First-principles data

crystal, system, theory, remark, result
gas-phase reaction AlH2(MeCp) → AlH(MeCp) + H, -, r2SCAN-D4//PBE0-D3(BJ), not checked against measurements, reaction enthalpy at 298 K 319.2 kJ/mol
gas-phase dissociation RhMe(CO)2 → RhMe(CO) + CO, -, B2GP-PLYP-D3(BJ)//ωB97X-D3(BJ), not checked against measurements, bond dissociation energy at 0 K 1.55 eV
underdense amorphous InGaZnO4 of density 4.75 g/cm³, "In atom (with a share of the trapped electrons; neighbours O at 2.21, 2.21, 2.24 and 2.29 Å; nearest metal In at 3.14 Å; 1.76 Å from the defect) at an O vacancy (charge 0; the missing O was bonded to 3 In; nearest metals In at 1.8 Å, In at 1.9 Å, In at 2.3 Å, Ga at 3.2 Å and Zn at 3.6 Å)", LAK ΔSCF on r2SCAN geometries, not checked against measurements; a learned potential made the glass, core-level In 3d binding-energy shift (relative to its element's mean in the defect-free film) -0.16 eV
gaseous GeFBr3, name: tribromofluorogermane, ωB97M-V without VV10//ωB97X-D3(BJ), not checked against measurements, mean static electronic polarizability 13.9 Å³